Task: estimate the derived from AMSET without the carriers' screening of phonons (r²SCAN's bands fitted to HSE06's, with spin-orbit coupling), and from the phonons' Boltzmann equation (r²SCAN+rVV10) result for orthorhombic ordered Mg0.5Hg0.5Se (space group Pmn21).
Answer: ZT_max (p-type, T = 600 K, κph scaled from 300 K) 0.621

Q: What does derived from AMSET without the carriers' screening of phonons (r²SCAN's bands fitted to HSE06's, with spin-orbit coupling), and from the phonons' Boltzmann equation (r²SCAN) give for Cu2MgSiSe4 (space group Pmn21)?
A: The ZT_max (p-type, T = 600 K, κph scaled from 300 K) is 0.248.